ZB AlN containing germanium dopants on 18.8% of cation sites and compensating cation vacancies at a site fraction of 6.25% (fully relaxed, single Al36Ge9N48 SQS) was studied in HSE06 on r2SCAN+rVV10 geometries (remark: not checked against measurements), where its total energy relative to the wurtzite structure equals 61.2 meV per formula unit.

Within r²SCAN, a Zn atom (bonded to 4 O at 1.92 to 2.05 Å) in amorphous In-Ga-Zn oxide (In:Ga:Zn = 1:1:2) (defect-free, quenched sample 6) (remark: such values missed their lab check; a learned potential made the glass) is found to have a C_Q (e²qQ/h) of ⁶⁷Zn of -21.4 MHz and a quadrupolar asymmetry of 0.75.

Within PBEsol on HSE06 geometries, the iron interstitial (Fe_i) in gallium nitride (charge +1, spin 3/2, about C3v symmetry, nucleus: Ga with 4 N at 1.94 to 1.95 Å, 3.83 Å from the atom with the most spin, mean of 3 alike) (remark: the isotropic part lacks core polarization) is found to have a ⁶⁹Ga isotropic hyperfine coupling of -0.89 MHz and a dipolar hyperfine coupling T(⁶⁹Ga) (A∥ = A_iso + 2T) of 0.43 MHz.

A vacancy of Hf in HfZrO4 (space group Pc) (polar orthorhombic phase, Hf and Zr in alternate (001) planes, charge -1, spin 1/2, about C1 symmetry, nucleus: O with 1 O at 1.32 Å and 1 Zr at 2.42 Å, part of the defect and with the most spin) was studied in PBEsol on HSE06 geometries (remark: the state is in doubt), where its isotropic ¹⁷O hyperfine constant A_iso equals -25.1 MHz, its oxygen-17 anisotropic hyperfine constant b, defined by A∥ = a + 2b equals -90.0 MHz, its C_Q(¹⁷O) equals 15.3 MHz and its net unpaired spin inside the atomic Voronoi polyhedron equals 0.540 electrons.

Within r2SCAN+rVV10, the removal of one surface atom as Cu(g) on initially bare Cu(100), after adsorbing 7.9 I per nm² (1.01 nm² cell) (remark: not checked against measurements; a rebuilt layer, which a real surface needn't reach; an upper bound) is found to have an energy of removal at the most favourable site found, using surface ligands where any are needed of 4.19 eV.

Within ωB97M-V//ωB97X-D3(BJ), gaseous Te(NHMe) (name: (methylamido)tellurium) (remark: not checked against measurements; a ground state's spin is unsure; spin-contaminated) is found to have an AIE of 7.78 eV.

the gas-phase reaction TeH(NiPr2) → TeH(NHiPr) + propene was studied in CCSD(T)//PBE0-D3(BJ) (remark: not checked against measurements), where its enthalpy of activation at 298 K (one step) equals 260.4 kJ mol⁻¹.

the aqueous cleavage of the Ge-H bond of GeH(GeH3)2-H (a cluster model of germanium) by HF (4 further explicit waters, etchant at 1 mol/L, direct path with no adduct) was studied in LC-ωPBE-D3(BJ)/SMD//B3LYP-D4 (remark: this method missed its lab check; ωB97M-V's barriers for Ge and SiGe are far above those from measured etch rates), where its ΔG‡(25 °C, largest rise from reactants or any earlier minimum) equals 145.5 kJ mol⁻¹ and its log10 of the Eyring rate constant per bond (s⁻¹) at 25 °C and 1 M etchant equals -12.7.

An In atom (neighbours O at 2.03, 2.08, 2.11, 2.12 and 2.31 Å; nearest metal In at 3.19 Å; 2.42 Å from the defect) at an O vacancy (charge +2; the missing O was bonded to 4 In; nearest metals In at 2.4 Å, In at 2.5 Å, In at 2.6 Å, In at 3.1 Å and In at 3.2 Å) in amorphous In-Ga mixed oxide with a molar In-to-Ga ratio of 3:1 was studied in LAK on r2SCAN geometries (remark: such values missed their lab check, which had only other elements; a learned potential made the glass; includes a lasting rearrangement of the glass), where its ¹¹⁵In quadrupolar coupling constant C_Q equals 226 MHz and its quadrupolar asymmetry equals 0.10.

[Co(NH3)(OH)(H2O)4]²⁺(aq) (singlet octahedral complex) was studied in B3LYP-D4/C-PCM with 12 explicit outer waters, where its ⟨r(Co–NH₃)⟩ equals 1.920 Å, its average Co–O distance to the hydroxo ligands equals 1.884 Å, its mean Co–O(water) bond distance equals 1.957 Å, its number of hydrogen bonds accepted from the solute by outer-shell water molecules equals 10 and its total number of HBs accepted from the outer solvating waters equals 3.

Within PBEsol on r2SCAN geometries, interstitial Sn in amorphous BN with sp²-hybridized bonding (defect charge +1, E_F at mid-gap, mean over cells (lowest-energy site in each)) (remark: not checked against measurements; the glass is a bond-switching model; the glass settled further in some cells; charge or spin leaves the guest in some cells; this method may prefer other sites) is found to have a formation energy with μ_Sn = E(bulk Sn) of 0.78 eV and an E_sol vs. isolated Sn atom of -2.78 eV.

An O atom (neighbours In at 2.05 Å (which has 5 O), In at 2.11 Å (4 O), In at 2.16 Å (5 O), Zn at 2.42 Å (4 O); 2.49 Å from the defect) at an O vacancy holding one H (charge 0; as H on metal; the missing O was bonded to 1 In, 1 Ga and 1 Zn; nearest metals Zn at 1.9 Å, Ga at 1.9 Å, In at 2.2 Å, Ga at 3.3 Å and Ga at 3.8 Å) in In-Ga-Zn oxide (amorphous, 3:2:1 metal atomic ratio) was studied in r²SCAN (remark: not checked against measurements; a learned potential made the glass; this form is never the stable one in HSE06), where its ¹⁷O Fermi contact term equals -57.2 MHz, its smallest-magnitude principal component of the oxygen-17 hyperfine interaction equals -44.1 MHz, its principal ¹⁷O hyperfine coupling constant of intermediate magnitude equals -44.2 MHz and its principal ¹⁷O HFCC (largest in magnitude) equals -83.3 MHz.